First-principles data

When TbBi2O4I in No. 123 is calculated with r²SCAN, the bulk modulus B_0 is 73 GPa.
We ran r²SCAN on SrPtRhO6 in P312 and found that its bulk modulus B_0 is 103 GPa.
We ran r²SCAN on Cu3ZnV4O14 in No. 1 and found that its bulk modulus B_0 is 72 GPa.
When Ca2NF (calcium nitride fluoride) in No. 166 is calculated with r²SCAN, the bulk modulus B_0 is 75 GPa.
When Pt5ZnBi in P4/mmm is calculated with r²SCAN, the bulk modulus B_0 is 179 GPa.
When MnFeRh4Al2 in No. 123 is calculated with r²SCAN, the bulk modulus B_0 is 210 GPa.
We ran r²SCAN on HfTaMoIr in No. 216 and found that its bulk modulus B_0 is 238 GPa.
We ran r²SCAN on Pt2As2O7 in No. 227 and found that its bulk modulus B_0 is 208 GPa.
When Pd2Cu3Zn3 in Pmmm is calculated with r²SCAN, the bulk modulus B_0 is 153 GPa.
When LaMg6In6 in Immm is calculated with r²SCAN, the bulk modulus B_0 is 47 GPa.
When MgP4 (magnesium tetraphosphide) in No. 92 is calculated with r²SCAN, the bulk modulus B_0 is 63 GPa.
We ran r²SCAN on V2MoNi in No. 123 and found that its bulk modulus B_0 is 207 GPa.
We ran r²SCAN on Nb2Ir2InBi in No. 122 and found that its bulk modulus B_0 is 172 GPa.
When KNa2AuO2 in No. 58 is calculated with r²SCAN, the bulk modulus B_0 is 37 GPa.
We ran r2SCAN+rVV10 on YScTe3 in No. 11 and found that its bulk modulus B_0 is 36 GPa.
When LaMg4Ag in No. 189 is calculated with r²SCAN, the bulk modulus B_0 is 46 GPa.
We ran r²SCAN on Sr12Ag6Al in No. 204 and found that its bulk modulus B_0 is 20 GPa.
We ran r2SCAN+rVV10 on Ag2MnP2S6 in C2/c and found that its bulk modulus B_0 is 42 GPa.
We ran r²SCAN on Y3RuRh2 in No. 65 and found that its bulk modulus B_0 is 118 GPa.
When Co2NiAl4 in No. 166 is calculated with r²SCAN, the bulk modulus B_0 is 159 GPa.
We ran r²SCAN on Nb3V8Pt in No. 160 and found that its bulk modulus B_0 is 200 GPa.
When MnRh3 in No. 221 is calculated with r²SCAN, the bulk modulus B_0 is 219 GPa.
When Mg14ZnCoO16 in No. 47 is calculated with r2SCAN+U, the bulk modulus B_0 is 170 GPa.
We ran r²SCAN on Zr5BBi3 in P63/mcm and found that its bulk modulus B_0 is 108 GPa.
When CaScInGa in No. 99 is calculated with r²SCAN, the bulk modulus B_0 is 55 GPa.
We ran r²SCAN on TaNbAu4 in Cmmm and found that its bulk modulus B_0 is 176 GPa.
When BaAuBi in No. 194 is calculated with r2SCAN+rVV10, the bulk modulus B_0 is 47 GPa.
When ThZn4 in No. 139 is calculated with r²SCAN, the bulk modulus B_0 is 98 GPa.
We ran r2SCAN+U on Mg2FeRuO6 in R3 and found that its bulk modulus B_0 is 181 GPa.
We ran r2SCAN+U+rVV10 on V(BF4)2 in No. 12 and found that its bulk modulus B_0 is 22 GPa.
When SrAg2GeSeS3 in No. 1 is calculated with r²SCAN, the bulk modulus B_0 is 44 GPa.
When Ho3(SeO3)4F in No. 186 is calculated with r²SCAN, the bulk modulus B_0 is 59 GPa.